First-principles data

PBEsol predicts that the (100) surface of PdSeS (Pca2$_{1}$, No. 29) (t$_{film}$ = 8.7 Å) has a surface energy γ of 0.6 J/m2.